interstitial Cl in non-crystalline Ga-Zn oxide of metal ratio Ga:Zn = 1:2, at a site where it rests at charge -1 as a chloride ion, with Cl bonded to Zn at 2.23 Å, Zn at 2.55 Å, Zn at 2.76 Å, Zn at 2.85 Å, Fermi level at the conduction band minimum, against ½Cl2 | DD-PBE0 (remark: a learned potential made the glass; not checked against measurements; one site in one model) | E_f (q = -1): -0.99 eV
N on O's site in amorphous In-Ga-Zn oxide (In:Ga:Zn = 2:3:1), at an O site originally bonded to Ga at 1.91 Å, Zn at 1.95 Å, Zn at 1.98 Å, In at 2.20 Å, Fermi level at the conduction band minimum, against ½N2 and ½O2 | DD-PBE0 (remark: a learned potential made the glass; not checked against measurements, and a related check on crystals missed; a single hole may be bound too weakly; one site in one model) | E_f (q = 0): 4.83 eV
adsorbed CH₃CH(CH₃)NCH on Ni/Si-terminated NiSi(111) | optB88-vdW//rev-vdW-DF2 (remark: the same calculation in rev-vdW-DF2 missed its lab check) | formation energy (gas-phase references: CH₄, NH₃, H₂): 2.30 eV
incorporated water (one molecule, as H2O or two hydroxyls) in amorphous In-Ga-Zn-O with [In]:[Ga]:[Zn] = 1:3:6, at a site beside a void where it rests at charge 0 as two hydroxyls, with O bonded to Zn at 2.01 Å, Zn at 2.22 Å, In at 2.28 Å, and O bonded to Ga at 2.06 Å, In at 2.17 Å, In at 2.20 Å, Fermi level at the conduction band minimum, against water vapour | HSE (remark: a learned potential made the glass; not checked against measurements, and a related check on crystals missed; without dispersion; one site in one model) | E_f (q = 0): -0.73 eV
adsorbed CH₃CHCHC on N/Ti-terminated TiN(100) | rev-vdW-DF2 (remark: this method missed its lab check) | ΔE_form (ref. CH₄(g) and H₂(g)): 4.96 eV
oxygen vacancy in amorphous In–Ga–Zn–O (In:Ga:Zn = 5:1:3), mean over sites, Fermi level at the conduction band minimum, against ½O2 | HISS (remark: a learned potential made the glass; not checked against measurements) | E_f (q = +2): 3.63 eV
interstitial oxygen in amorphous indium gallium zinc oxide (In:Ga:Zn = 3:2:1), at a site where it rests at charge 0 as a peroxide ion, with O bonded to In at 2.13 Å, and O bonded to In at 2.26 Å, In at 2.36 Å, In at 2.37 Å, Fermi level at the conduction band minimum, against ½O2 | DD-PBE0 (remark: a learned potential made the glass; not checked against measurements, and a related check on crystals missed; a single hole may be bound too weakly; one site in one model) | E_f (q = -1): 0.37 eV
TaHI₄ adsorbate on Al₃Ta(110), Al-terminated | rev-vdW-DF2 (remark: this method missed its lab check) | energy of formation from Ta(s), HI(g) and H₂(g): -5.76 eV
Zn(C₂H₅) on Ni(111) | RPBE//rev-vdW-DF2 (remark: the same calculation in rev-vdW-DF2 missed its lab check) | energy of formation from Zn(s), CH₄(g) and H₂(g): 1.02 eV
TaF₂ adsorbed on (101̄1)-oriented ε-TaN terminated by nitrogen atoms | optB88-vdW//rev-vdW-DF2 (remark: the same calculation in rev-vdW-DF2 missed its lab check) | energy of formation from Ta(s), HF(g) and H₂(g): -3.86 eV
AlCl2 adsorbed on Mo(111) | RPBE//rev-vdW-DF2 (remark: the same calculation in rev-vdW-DF2 missed its lab check) | energy of formation from Al(s), HCl(g) and H₂(g): -4.20 eV
incorporated water (one molecule, as H2O or two hydroxyls) in amorphous In-Ga-Zn-O with [In]:[Ga]:[Zn] = 3:1:2, mean over sites beside voids, Fermi level at the conduction band minimum, against water vapour | HSE06 (relaxed in HSE06) (remark: a learned potential made the glass; not checked against measurements, and a related check on crystals missed; without dispersion) | formation energy (charge 0, as two hydroxyls): -0.95 eV | formation energy (charge 0, as a whole molecule): -0.29 eV
CuCp adsorbed on Al-terminated θ-CuAl2(001) | r²SCAN+rVV10//rev-vdW-DF2 (remark: the same calculation in rev-vdW-DF2 missed its lab check) | energy of formation from Cu(s), CH₄(g) and H₂(g): 6.00 eV
CH₂N on Ru(101̄5) | RPBE//rev-vdW-DF2 (remark: the same calculation in rev-vdW-DF2 missed its lab check) | formation energy (gas-phase references: CH₄, NH₃, H₂): 1.40 eV
substitutional nitrogen impurity (N_O) in an amorphous oxide of In and Ga in the atomic ratio 2:1, at an O site originally bonded to Ga at 1.81 Å, In at 2.14 Å, In at 2.28 Å, Fermi level at the conduction band minimum, against ½N2 and ½O2 | DD-PBE0 (remark: a learned potential made the glass; not checked against measurements, and a related check on crystals missed; a single hole may be bound too weakly; one site in one model) | E_f (q = 0): 4.41 eV
B2 adsorbate on Al₃Ti(110), Al-terminated | RPBE//rev-vdW-DF2 (remark: the same calculation in rev-vdW-DF2 missed its lab check) | ΔE_form (ref. BH₃(g) and H₂(g)): -0.99 eV